Simulation summary

Formula & Space group & System & Theory & Remark & Energy of cleavage [J/m²] \\
\hline
In2Te5 & C2/m, No. 12 & two-dimensional crystal, 4L & r2SCAN+D3(BJ) & - & 0.3 \\
GeTiTe3 & R-3 & sheet, 1 layer & DFT-LDA & doubtful & 0.3 \\
HfTe & P4/nmm & sheet, 2 layers & r2SCAN+D3(BJ) & - & 0.6 \\
TaFeTe2 & P3m1, No. 156 & two-dimensional crystal, 2L & rVV10 & - & 0.5 \\
Cu2VS4 & P-42m, No. 111 & two-dimensional crystal, 2L & r2SCAN+D3(BJ) & - & 0.4 \\
MgSnGe2O6 & R3, No. 146 & two-dimensional crystal, 2L & vdW-DF2 & doubtful: this method may have relaxed the cell to another structure than the given one & 0.3 \\
InSbS & C2/m, No. 12 & two-dimensional crystal, 2L & HSE06+D3 & - & 0.2 \\
Hf2Pt2S3Se5 & Cm & sheet, 2 layers & PET-OMat-S+D3(BJ) (machine-learned potential) & - & 0.5 \\